Calculated properties

Q: What does r2SCAN give for Ni at infinite dilution in orthorhombic Co1 Hf3 in No. 63?
A: The heat of solution of Ni is -1.06 eV, the heat of solution of Ni at saturation is -0.06 eV and the change of volume by one atom of Ni is -0.2 Å³.

Task: estimate the r2SCAN result for Ni at infinite dilution in orthorhombic Ge5 Y2 in No. 59.
Answer: heat of solution of Ni 0.76 eV, heat of solution of Ni at saturation 1.73 eV and change of volume by one atom of Ni -0.6 Å³

Task: estimate the r2SCAN result for Ni at infinite dilution in trigonal Fe2 Si3 in No. 164.
Answer: heat of solution of Ni -1.14 eV, heat of solution of Ni at saturation -0.37 eV and change of volume by one atom of Ni 0.6 Å³

Q: What does PBEsol give for Ni at infinite dilution in Ti3InC2 MAX phase?
A: The heat of solution of Ni is 0.60 eV, the heat of solution of Ni at saturation is 1.16 eV and the change of volume by one atom of Ni is -7.1 Å³.

Q: What does r2SCAN give for Ni at infinite dilution in tetragonal Ge2 Mn1 in No. 140?
A: The heat of solution of Ni is -0.64 eV, the heat of solution of Ni at saturation is 0.05 eV and the change of volume by one atom of Ni is 2.1 Å³.

Q: What does r2SCAN give for a dilute Ni solute in Co3Ir in Pm-3m?
A: The heat of solution of Ni is 0.00 eV, the heat of solution of Ni at saturation is 0.08 eV and the change of volume by one atom of Ni is -4.5 Å³.

Q: What does r2SCAN give for Ni at infinite dilution in monoclinic C6 Nb1 Ta5 in No. 12?
A: The heat of solution of Ni is 1.87 eV, the heat of solution of Ni at saturation is 2.04 eV and the change of volume by one atom of Ni is 7.2 Å³.

Task: estimate the r2SCAN result for a dilute Ni solute in TiNb5C6 in C2/m.
Answer: heat of solution of Ni 2.05 eV, heat of solution of Ni at saturation 2.19 eV and change of volume by one atom of Ni 7.3 Å³

Q: What does PBEsol give for Ni at infinite dilution in monoclinic Hf5 N4 Sc1 in No. 12?
A: The heat of solution of Ni is 1.58 eV, the heat of solution of Ni at saturation is 2.73 eV and the change of volume by one atom of Ni is 11.0 Å³.

Task: estimate the LDA result for Ni at infinite dilution in orthorhombic N4 Sc1 Ti3 in No. 65.
Answer: heat of solution of Ni 1.46 eV, heat of solution of Ni at saturation 1.46 eV and change of volume by one atom of Ni 1.8 Å³